Computed values

triclinic C₁₆N₈H₄₈Br₃Cl (P1, no. 1)
functional: PBEsol
isotropic aggregate VS: 1.809 km/s
θD from the mean sound velocity: 288.9 K

Na2Li2NpO5 (Cm)
functional: MACE-MPA-0 (machine-learned potential)
isotropic aggregate VS: 2.559 km/s
θD from the mean sound velocity: 368.0 K

rhombohedral Al₂Mo₄W (R3m, no. 160)
functional: EAM (force field)
isotropic aggregate VS: 2.908 km/s
θD from the mean sound velocity: 382.7 K

monoclinic Mg₂MoWSe₈ (P2, no. 3)
functional: PET-OMAD-S (machine-learned potential)
isotropic aggregate VS: 1.691 km/s
θD from the mean sound velocity: 199.4 K

orthorhombic Al₂InSb₃ (Cmc2₁, no. 36)
functional: PET-OMAD-S+D3(BJ) (machine-learned potential)
isotropic aggregate VS: 2.159 km/s
θD from the mean sound velocity: 232.0 K

monoclinic Cd₄TeSe₂S (Cm, no. 8)
functional: SevenNet-l3i5 (machine-learned potential)
isotropic aggregate VS: 1.575 km/s
θD from the mean sound velocity: 169.1 K

cubic Nb₁₂CuPb₃ (Fm3̄, no. 202)
functional: PET-MAD-S 1.6 (machine-learned potential)
isotropic aggregate VS: 2.222 km/s
θD from the mean sound velocity: 279.6 K

monoclinic KAuCdS₂ (P2/c, no. 13)
functional: PBEsol
isotropic aggregate VS: 1.312 km/s
θD from the mean sound velocity: 149.0 K

monoclinic Hf₃TiZr₈N₄ (C2/m, no. 12)
functional: SevenNet-l3i5 (machine-learned potential)
isotropic aggregate VS: 2.445 km/s
θD from the mean sound velocity: 312.4 K

tetragonal SrCaZn₂Cl₈ (I4̄, no. 82)
functional: PBEsol
isotropic aggregate VS: 2.162 km/s
θD from the mean sound velocity: 251.6 K

Mg2AlGa3Ge2N8 (Cm)
functional: PET-OMAD-S (machine-learned potential)
isotropic aggregate VS: 4.200 km/s
θD from the mean sound velocity: 615.4 K

Hf8MoW3Pb4 (I4/mmm)
functional: PET-OMat-S (machine-learned potential)
remark: doubtful: it relaxed to a cell whose proportions differ from the given one's by over 8%
isotropic aggregate VS: 1.565 km/s
θD from the mean sound velocity: 188.9 K

orthorhombic Zr₄CN₂O (Cmmm, no. 65)
functional: SevenNet-0 (machine-learned potential)
isotropic aggregate VS: 3.520 km/s
θD from the mean sound velocity: 505.6 K

cubic Ag₃AuSn₄Sb₄ (P4̄3m, no. 215)
functional: MACE-MPA-0 (machine-learned potential)
isotropic aggregate VS: 0.661 km/s
θD from the mean sound velocity: 74.71 K

Cd4O2SeS (I-4)
functional: MACE-MPA-0 (machine-learned potential)
isotropic aggregate VS: 1.742 km/s
θD from the mean sound velocity: 210.4 K

monoclinic Mg₄ZnCdO₆ (Pm, no. 6)
functional: PBEsol
isotropic aggregate VS: 4.233 km/s
θD from the mean sound velocity: 648.1 K

monoclinic Zr₅NbBC₄ (C2/m, no. 12)
functional: MACE-MPA-0 (machine-learned potential)
isotropic aggregate VS: 4.564 km/s
θD from the mean sound velocity: 622.4 K

triclinic B₅P₂AsSb₂ (P1, no. 1)
functional: HSE06
isotropic aggregate VS: 5.056 km/s
θD from the mean sound velocity: 682.2 K

cubic Mg₄La₄Zn₃CdIn₄ (P4̄3m, no. 215)
functional: PBEsol
isotropic aggregate VS: 2.219 km/s
θD from the mean sound velocity: 254.7 K

cubic YSc₃Rh₄Te₄ (P4̄3m, no. 215)
functional: PBEsol
isotropic aggregate VS: 2.620 km/s
θD from the mean sound velocity: 317.8 K

triclinic Au₂Cu₃AgIn₈ (P1, no. 1)
functional: MACE-MPA-0 (machine-learned potential)
isotropic aggregate VS: 1.377 km/s
θD from the mean sound velocity: 166.2 K

monoclinic LuLi₃Ag₂ (C2/m, no. 12)
functional: PBEsol
isotropic aggregate VS: 1.573 km/s
θD from the mean sound velocity: 198.6 K

orthorhombic CsPbIBr₂ (cesium lead iodide dibromide) (Pmn2₁, no. 31)
functional: PET-MAD-S 1.6 (machine-learned potential)
isotropic aggregate VS: 1.113 km/s
θD from the mean sound velocity: 107.2 K

MgSi2O5 (Cmcm)
functional: PBEsol
isotropic aggregate VS: 4.886 km/s
θD from the mean sound velocity: 766.5 K